Task: estimate the WC result for the (10-10) face of CsZrBr3 (cesium zirconium bromide) [P63/mmc] (film 6.9 angstroms in thickness).
Answer: density of states within about 0.2 eV of the Fermi energy 0.517 states/eV per atom

Task: estimate the PBE result for Pd2Ni3 intermetallic [C2/m].
Answer: density of states within about 0.2 eV of the Fermi energy 1.613 states/eV per atom, spin polarization near the Fermi level -80.39 % and maximum local spin moment 0.784 μB

Task: estimate the LDA (VWN) result for PdAu intermetallic [Pm-3m] (remark: doubtful).
Answer: density of states within about 0.2 eV of the Fermi energy 0.667 states/eV per atom

Q: What does r2SCAN+SOC give for ordered Hf0.5Zr0.5C [P4/mmm]?
A: The density of states within about 0.2 eV of the Fermi energy is 0.119 states/eV per atom.

Q: What does PBEsol give for a (110) surface slab of IrCoAl2 intermetallic (thickness ≈ 8 Å)?
A: The density of states within about 0.2 eV of the Fermi energy is 0.629 states/eV per atom.

Q: What does PBEsol give for the (100) face of Au3CuSn4 intermetallic [C2/m] (film 10.8 angstroms in thickness)?
A: The density of states within about 0.2 eV of the Fermi energy is 0.483 states/eV per atom.

Q: What does LDA give for a (100) surface slab of InBi (indium bismuthide) (approx. thickness 12 Å, Sb instead of the outermost Bi) (remark: doubtful)?
A: The density of states within about 0.2 eV of the Fermi energy is 0.385 states/eV per atom.

Q: What does PBE give for a (110) film of TaC (about 9 Å thick, with Hf for the outermost Ta)?
A: The density of states within about 0.2 eV of the Fermi energy is 0.378 states/eV per atom.

Task: estimate the PBE+D2 result for delta′-LiAl3(111) surface [Pm-3m] (film 11.6 angstroms in thickness) (remark: doubtful).
Answer: density of states within about 0.2 eV of the Fermi energy 0.402 states/eV per atom

Q: What does PBE give for IrCoGeSi(100) surface [P21] (film 9.3 angstroms in thickness)?
A: The density of states within about 0.2 eV of the Fermi energy is 0.826 states/eV per atom.

Task: estimate the PBEsol result for EuZn2P2 [P-3m1] (remark: doubtful).
Answer: density of states within about 0.2 eV of the Fermi energy 0.365 states/eV per atom and spin polarization near the Fermi level 83.48 %

Task: estimate the PBEsol result for the (010) face of HfZrMo2C4 (hafnium zirconium molybdenum carbide) [C2/m] (film 7.9 angstroms in thickness).
Answer: density of states within about 0.2 eV of the Fermi energy 0.532 states/eV per atom

Task: estimate the LDA result for the (0001) face of MgNi4S6 (magnesium nickel sulfide) [R-3] (film 16.0 angstroms in thickness).
Answer: density of states within about 0.2 eV of the Fermi energy 0.678 states/eV per atom

Q: What does PBE give for MoP4 (molybdenum tetraphosphide) [C2/c]?
A: The density of states within about 0.2 eV of the Fermi energy is 0.079 states/eV per atom.

Task: estimate the PBEsol result for a (100) surface slab of Au3In intermetallic (approx. thickness 7 Å, Cd instead of the outermost Au) (remark: doubtful).
Answer: density of states within about 0.2 eV of the Fermi energy 0.259 states/eV per atom

Task: estimate the r2SCAN+rVV10 result for YRu2Si2 [I4/mmm].
Answer: density of states within about 0.2 eV of the Fermi energy 0.460 states/eV per atom

Task: estimate the PBE+D3(BJ) result for a two-dimensional (2D) nanosheet of PtCdSb3 (platinum cadmium antimonide) [I4mm] (2 layers thick).
Answer: density of states within about 0.2 eV of the Fermi energy 0.506 states/eV per atom

Task: estimate the PBE+D3(BJ) result for a two-dimensional (2D) nanosheet of Td-tungsten ditelluride (1L).
Answer: density of states within about 0.2 eV of the Fermi energy 0.175 states/eV per atom

Q: What does PBE give for CsCl-type MgAu(110) surface (film 4.6 angstroms in thickness) (remark: doubtful)?
A: The density of states within about 0.2 eV of the Fermi energy is 0.438 states/eV per atom.

Q: What does rev-vdW-DF2 give for ZrNb3 [Cmmm]?
A: The density of states within about 0.2 eV of the Fermi energy is 1.601 states/eV per atom and the ⟨vF⟩ is 3.573 10⁵ m/s.

Q: What does PBE+rVV10L give for ordered NiGe0.5Si0.5(010) surface [P21/m] (film 6.9 angstroms in thickness)?
A: The density of states within about 0.2 eV of the Fermi energy is 0.463 states/eV per atom.

Task: estimate the PBE result for Tc [Fm-3m].
Answer: density of states within about 0.2 eV of the Fermi energy 1.122 states/eV per atom and ⟨vF⟩ 6.710 10⁵ m/s

Q: What does r2SCAN give for C40 tantalum digermanide(0001) surface (film 11.2 angstroms in thickness) (remark: doubtful: the cell's symmetry or starting geometry may have kept it from a lower structure)?
A: The density of states within about 0.2 eV of the Fermi energy is 0.646 states/eV per atom.

Q: What does RPBE give for the (010) face of Na2CuO2 (sodium copper oxide) [Immm] (film 4.5 angstroms in thickness)?
A: The density of states within about 0.2 eV of the Fermi energy is 0.730 states/eV per atom and the maximum local spin moment is 0.000 μB.

Q: What does PBE give for NbFeZn2 intermetallic [P4/mmm]?
A: The density of states within about 0.2 eV of the Fermi energy is 0.517 states/eV per atom, the ⟨vF⟩ is 4.341 10⁵ m/s, the spin polarization near the Fermi level is -18.12 % and the maximum local spin moment is 2.385 μB.

Q: What does PBE+rVV10L give for Nb3Mo4 [C2/m]?
A: The density of states within about 0.2 eV of the Fermi energy is 0.536 states/eV per atom.

Task: estimate the WC result for the (100) face of WAlBi intermetallic [I4mm] (film 8.8 angstroms in thickness).
Answer: density of states within about 0.2 eV of the Fermi energy 0.554 states/eV per atom

Q: What does r2SCAN give for the (010) face of PdAuSn8 intermetallic [C222] (film 5.9 angstroms in thickness) (remark: doubtful)?
A: The density of states within about 0.2 eV of the Fermi energy is 0.170 states/eV per atom.

Q: What does PBEsol give for the (10-10) surface of alpha-NiS [P63/mmc] (11.8 Å film)?
A: The density of states within about 0.2 eV of the Fermi energy is 0.690 states/eV per atom.

Task: estimate the PBE result for a (110) surface slab of TaTiRu2 intermetallic (approx. thickness 9 Å, Ni instead of the outermost Ru).
Answer: density of states within about 0.2 eV of the Fermi energy 1.074 states/eV per atom

Q: What does PBEsol give for B20 manganese monosilicide(001) surface (film 6.8 angstroms in thickness)?
A: The density of states within about 0.2 eV of the Fermi energy is 0.618 states/eV per atom, the spin polarization near the Fermi level is -33.65 % and the maximum local spin moment is 2.767 μB.

Task: estimate the PBEsol result for the (100) surface of FeCoTe2 [Imm2] (3.9 Å film) (remark: doubtful).
Answer: density of states within about 0.2 eV of the Fermi energy 1.000 states/eV per atom, spin polarization near the Fermi level -18.93 % and maximum local spin moment 2.287 μB